Computed values

At the r2SCAN level, IrLa$_{6}$Ge$_{2}$ (#189) shows a wavelength (dip in reflectance) of 500 nm and a reflectance (dip in reflectance) of 45 %.

At the r2SCAN level, Sn$_{3}$AgBa$_{2}$ (#69) shows a wavelength (dip in reflectance) of 460 nm and a reflectance (dip in reflectance) of 40 %.

At the r2SCAN level, Pd$_{5}$Zr$_{4}$Ca (#123) shows a wavelength (dip in reflectance) of 410 nm and a reflectance (dip in reflectance) of 29 %.

According to r2SCAN, Ru$_{2}$MgSb$_{2}$ (#139) has a wavelength (dip in reflectance) of 450 nm and a reflectance (dip in reflectance) of 37 %.

According to r2SCAN, Al$_{6}$MoTi (#123) has a wavelength (dip in reflectance) of 580 nm and a reflectance (dip in reflectance) of 48 %.

According to r2SCAN, Zn$_{3}$La$_{2}$Ba (#123) has a wavelength (dip in reflectance) of 700 nm and a reflectance (dip in reflectance) of 59 %.

According to r2SCAN, InPt$_{2}$Ba$_{5}$ (#71) has a wavelength (dip in reflectance) of 460 nm and a reflectance (dip in reflectance) of 22 %.

According to r2SCAN, Ga$_{4}$Zn$_{2}$Ti$_{3}$ (#12) has a wavelength (dip in reflectance) of 470 nm and a reflectance (dip in reflectance) of 42 %.

At the r2SCAN level, Ta2NbC3 (Immm) shows a wavelength (dip in reflectance) of 420 nm and a reflectance (dip in reflectance) of 29 %.

At the r2SCAN level, Cs3Sr(BO3)2 (P-3m1) shows a wavelength (dip in reflectance) of 730 nm and a reflectance (dip in reflectance) of 2 %.

According to r2SCAN, Ga$_{3}$Mg$_{2}$ (#127) has a wavelength (dip in reflectance) of 700 nm and a reflectance (dip in reflectance) of 53 %.

At the r2SCAN level, FeCrAs (#216) shows a wavelength (dip in reflectance) of 530 nm and a reflectance (dip in reflectance) of 40 %.

At the r2SCAN level, CaLu2 (Fd-3m) shows a wavelength (dip in reflectance) of 560 nm and a reflectance (dip in reflectance) of 52 %.

According to r2SCAN+rVV10, Pd$_{2}$LaSrSb$_{2}$ (#164) has a wavelength (dip in reflectance) of 470 nm and a reflectance (dip in reflectance) of 32 %.

According to r2SCAN+U, Sr3CuFe2O9 (P-3m1) has a wavelength (dip in reflectance) of 550 nm and a reflectance (dip in reflectance) of 19 %.

At the r2SCAN+rVV10 level, La$_{4}$SiAs$_{2}$S (#10) shows a wavelength (dip in reflectance) of 540 nm and a reflectance (dip in reflectance) of 28 %.

According to r2SCAN, Sn$_{2}$Mg (#70) has a wavelength (dip in reflectance) of 690 nm and a reflectance (dip in reflectance) of 79 %.

At the r2SCAN level, CoTiB (#189) shows a wavelength (dip in reflectance) of 630 nm and a reflectance (dip in reflectance) of 52 %.

According to r2SCAN, Y3Ga2Ge3 (I4cm) has a wavelength (dip in reflectance) of 490 nm and a reflectance (dip in reflectance) of 51 %.

At the r2SCAN+rVV10 level, Nb2PdTe6 (C2/m) shows a wavelength (dip in reflectance) of 500 nm and a reflectance (dip in reflectance) of 40 %.

At the r2SCAN level, MgRuB (Cmcm) shows a wavelength (dip in reflectance) of 650 nm and a reflectance (dip in reflectance) of 33 %.

According to r2SCAN, AlAg$_{2}$SrSi (#44) has a wavelength (dip in reflectance) of 560 nm and a reflectance (dip in reflectance) of 44 %.

According to r2SCAN+rVV10, Sr2LaYSe4 (P2/m) has a wavelength (dip in reflectance) of 510 nm and a reflectance (dip in reflectance) of 7 %.

According to r2SCAN, Ba2Zn4Ga3Al (P-4m2) has a wavelength (dip in reflectance) of 670 nm and a reflectance (dip in reflectance) of 49 %.